Hf2CN (R3m), neutral N-on-C antisite, 28-atom cell, from the pure elements
functional: r²SCAN
defect formation energy: -2.30 eV

YAgW2O8 (yttrium silver tungsten oxide) (C2/m), V_{W}^× defect (6-fold site), pure-element reservoirs, 24-atom supercell
functional: r²SCAN
defect formation energy: 12.40 eV

K2TaNbO6 (potassium tantalum niobium oxide) (Cm), V_{O}^× defect (site 2 of 4), pure-element reservoirs, 30-atom supercell
functional: r2SCAN+D3(BJ)
remark: doubtful: it includes the strain energy of another functional's geometry
defect formation energy: 6.42 eV

Ru-Rh compound RuRh2 (P-3m1), N_{i}^× defect, supercell of 27 atoms, under ruthenium-rich conditions
functional: HSE06
remark: doubtful: it includes the strain energy of another functional's geometry
defect formation energy: 1.02 eV